DFT results

According to r²SCAN, a freestanding 1.89 nm (111) film of cubic Al3Sc (Pm-3m, cubic) (thickness: 8 atomic layers, top-side adsorbate: ordered F at 3.5 atoms/nm², temperature: 300 K, transport direction: [10-1]) (remark: not checked against measurements) has a ballistic conductance divided by width (Gb/W) of 8.06 G₀/nm, a ballistic conductance normalised to cross-sectional area of 0.331 ×10¹⁵ S/m², a ballistic G/A as a fraction of the bulk value of 0.579, a relative conductivity σ/σ_bulk (constant-τ approximation, same τ for both) of 0.300 and a ballistic conductance normalized to the clean-film value in the same crystallographic direction of 0.859.

According to r²SCAN, a freestanding 1.79 nm (100) film of orthorhombic NiSi (Pnma, orthorhombic) (28-atomic-layer slab, both surfaces Si-terminated, unrelaxed spacing of 0.87 Å to the subsurface Ni layer, T = 300 K, transport along [010]) (remark: not checked against measurements) has a Sharvin conductance per unit width with EF shifted by -0.2 eV of 12.7 G₀/nm, a Sharvin conductance per unit width with EF shifted by -0.1 eV of 12.9 G₀/nm, a Sharvin conductance per unit width with EF shifted by +0.1 eV of 11.7 G₀/nm and a Sharvin conductance per unit width with EF shifted by +0.2 eV of 10.6 G₀/nm.

According to PBEsol on rescaled r²SCAN geometries, a freestanding 0.72 nm (100) film of cubic NiAl (Pm-3m, cubic) (5-atomic-layer slab, Al termination on both surfaces, ordered O overlayer adsorbed on the upper one at a coverage of 6.1 atoms/nm², 300 K, current ∥ [010]) (remark: not checked against measurements) has a ballistic conductance divided by width (Gb/W) of 7.97 G₀/nm, a ballistic conductance normalised to cross-sectional area of 0.862 ×10¹⁵ S/m², a ballistic G/A as a fraction of the bulk value of 0.867 and a relative conductivity σ/σ_bulk (constant-τ approximation, same τ for both) of 0.601.

At the RPBE on rescaled r²SCAN geometries level, a freestanding 1.06 nm (110) film of cubic IrAl (Pm-3m, cubic) (at 300 K, for charge transport in the [001] direction in a slab of 5 atomic planes) (remark: not checked against measurements) shows a ballistic conductance divided by width (Gb/W) of 10.7 G₀/nm, a ballistic conductance normalised to cross-sectional area of 0.777 ×10¹⁵ S/m², a ballistic G/A as a fraction of the bulk value of 2.25 and a relative conductivity σ/σ_bulk (constant-τ approximation, same τ for both) of 1.99.

According to RPBE on rescaled r²SCAN geometries, a freestanding 4 nm (110) film of cubic RhAl (Pm-3m, cubic) (at 300 K, for charge transport in the [001] direction in a slab of 19 atomic planes) (remark: not checked against measurements) has a ballistic conductance divided by width (Gb/W) of 25.5 G₀/nm, a ballistic conductance normalised to cross-sectional area of 0.487 ×10¹⁵ S/m², a ballistic G/A as a fraction of the bulk value of 1.02 and a relative conductivity σ/σ_bulk (constant-τ approximation, same τ for both) of 0.880.

At the RPBE on rescaled r²SCAN geometries level, a freestanding 1.11 nm (111) film of cubic Ir (Fm-3m, cubic) (thickness: 5 atomic layers, top-side adsorbate: ordered N at 7.8 atoms/nm², temperature: 300 K, transport direction: [10-1]) (remark: not checked against measurements) shows a Sharvin conductance per unit width with EF shifted by -0.2 eV of 19.8 G₀/nm, a Sharvin conductance per unit width with EF shifted by -0.1 eV of 20.6 G₀/nm, a Sharvin conductance per unit width with EF shifted by +0.1 eV of 19.4 G₀/nm and a Sharvin conductance per unit width with EF shifted by +0.2 eV of 20.0 G₀/nm.

At the PBEsol on rescaled r²SCAN geometries level, a free-standing 0.67 nm thick (110) film of Mo (Im-3m) (3 atomic layers, with 7.1 F atoms/nm² adsorbed in an ordered layer on the top face, 300 K, current along [001]) (remark: not checked against measurements) shows a Sharvin conductance per unit width with EF shifted by -0.2 eV of 11.3 G₀/nm, a Sharvin conductance per unit width with EF shifted by -0.1 eV of 10.1 G₀/nm, a Sharvin conductance per unit width with EF shifted by +0.1 eV of 9.55 G₀/nm and a Sharvin conductance per unit width with EF shifted by +0.2 eV of 10.6 G₀/nm.

At the PBEsol on rescaled r²SCAN geometries level, a freestanding 0.7 nm (10-10) film of hexagonal Ru (P63/mmc, hexagonal) (6-atomic-layer film at 300 K, current flow parallel to [0001], two Ru-terminated surfaces with a first interlayer distance of 0.78 Å as cleaved, 8.7 Cl adatoms per nm² in an ordered array on the upper one) (remark: not checked against measurements; functionals differ widely on its moments; the adsorbed atoms are so close that they probably repel and overlap) shows a Sharvin conductance per unit width with EF shifted by -0.2 eV of 9.33 G₀/nm, a Sharvin conductance per unit width with EF shifted by -0.1 eV of 10.0 G₀/nm, a Sharvin conductance per unit width with EF shifted by +0.1 eV of 7.85 G₀/nm and a Sharvin conductance per unit width with EF shifted by +0.2 eV of 8.40 G₀/nm.

According to r²SCAN, a freestanding 1.05 nm (110) film of cubic RuAl (Pm-3m, cubic) (thickness: 5 atomic layers, top-side adsorbate: ordered O at 7.9 atoms/nm², temperature: 300 K, transport direction: [001]) (remark: not checked against measurements; magnetic here, unlike the bulk, perhaps spuriously; functionals differ widely on its moments) has a ballistic conductance divided by width (Gb/W) of 13.8 G₀/nm, a ballistic conductance normalised to cross-sectional area of 1.02 ×10¹⁵ S/m², a ballistic G/A as a fraction of the bulk value of 0.802, a relative conductivity σ/σ_bulk (constant-τ approximation, same τ for both) of 0.591, a relative contribution of the majority spin channel to the total ballistic conductance of 45 % and a ballistic conductance normalized to the clean-film value in the same crystallographic direction of 0.903.

According to RPBE on rescaled r²SCAN geometries, a freestanding 0.67 nm (110) film of cubic Rh (Fm-3m, cubic) (thickness: 5 atomic layers, top-side adsorbate: ordered F at 9.8 atoms/nm², temperature: 300 K, transport direction: [001]) (remark: not checked against measurements; functionals differ widely on its moments) has a Sharvin conductance per unit width with EF shifted by -0.2 eV of 8.47 G₀/nm, a Sharvin conductance per unit width with EF shifted by -0.1 eV of 7.07 G₀/nm, a Sharvin conductance per unit width with EF shifted by +0.1 eV of 8.70 G₀/nm and a Sharvin conductance per unit width with EF shifted by +0.2 eV of 8.70 G₀/nm.

According to RPBE on rescaled r²SCAN geometries, a free-standing 0.89 nm thick (100) film of Cu (Fm-3m) (5 atomic layers, 300 K, current along [001]) (remark: not checked against measurements) has a Sharvin conductance per unit width with EF shifted by -0.2 eV of 11.0 G₀/nm, a Sharvin conductance per unit width with EF shifted by -0.1 eV of 10.9 G₀/nm, a Sharvin conductance per unit width with EF shifted by +0.1 eV of 12.1 G₀/nm and a Sharvin conductance per unit width with EF shifted by +0.2 eV of 12.6 G₀/nm.

At the RPBE on rescaled r²SCAN geometries level, a freestanding 1.19 nm (101) film of tetragonal MoSi2 (I4/mmm, tetragonal) (12-atomic-layer slab, both surfaces Si-terminated, unrelaxed spacing of 0.99 Å to the subsurface Mo layer, T = 300 K, transport along [1-1-1]) (remark: not checked against measurements) shows a ballistic conductance divided by width (Gb/W) of 6.30 G₀/nm, a ballistic conductance normalised to cross-sectional area of 0.409 ×10¹⁵ S/m², a ballistic G/A as a fraction of the bulk value of 2.81 and a relative conductivity σ/σ_bulk (constant-τ approximation, same τ for both) of 1.54.

At the RPBE on rescaled r²SCAN geometries level, a free-standing 0.7 nm thick (110) film of TiAl (P4/mmm) (indices of the four-atom cell, 5 atomic layers, both faces Al-terminated, 300 K, current along [1-10]) (remark: not checked against measurements; functionals differ widely on its moments) shows a ballistic conductance divided by width (Gb/W) of 7.97 G₀/nm, a ballistic conductance normalised to cross-sectional area of 0.869 ×10¹⁵ S/m², a ballistic G/A as a fraction of the bulk value of 1.03, a relative conductivity σ/σ_bulk (constant-τ approximation, same τ for both) of 1.02 and a relative contribution of the majority spin channel to the total ballistic conductance of 54 %.

According to r²SCAN, a freestanding 1.11 nm (0001) film of hexagonal MoP (P-6m2, hexagonal) (7-atomic-layer slab, Mo termination on both surfaces, ordered N overlayer adsorbed on the upper one at a coverage of 5.5 atoms/nm², 300 K, current ∥ [1-100]) (remark: not checked against measurements) has a Sharvin conductance per unit width with EF shifted by -0.2 eV of 7.84 G₀/nm, a Sharvin conductance per unit width with EF shifted by -0.1 eV of 7.10 G₀/nm, a Sharvin conductance per unit width with EF shifted by +0.1 eV of 6.71 G₀/nm and a Sharvin conductance per unit width with EF shifted by +0.2 eV of 5.71 G₀/nm.

At the RPBE on rescaled r²SCAN geometries level, a freestanding 2.98 nm (0001) film of hexagonal WC (P-6m2, hexagonal) (21 atomic layers, W-terminated on both sides, T = 300 K, transport along [11-20]) (remark: not checked against measurements) shows a ballistic conductance divided by width (Gb/W) of 12.1 G₀/nm, a ballistic conductance normalised to cross-sectional area of 0.313 ×10¹⁵ S/m², a ballistic G/A as a fraction of the bulk value of 1.14 and a relative conductivity σ/σ_bulk (constant-τ approximation, same τ for both) of 1.10.

According to PBEsol on rescaled r²SCAN geometries, a freestanding 0.23 nm (111) film of cubic Al (Fm-3m, cubic) (1 atom thick, at 300 K, current in the [1-21] direction) (remark: not checked against measurements) has a Sharvin conductance per unit width with EF shifted by -0.2 eV of 6.23 G₀/nm, a Sharvin conductance per unit width with EF shifted by -0.1 eV of 6.49 G₀/nm, a Sharvin conductance per unit width with EF shifted by +0.1 eV of 6.57 G₀/nm and a Sharvin conductance per unit width with EF shifted by +0.2 eV of 6.52 G₀/nm.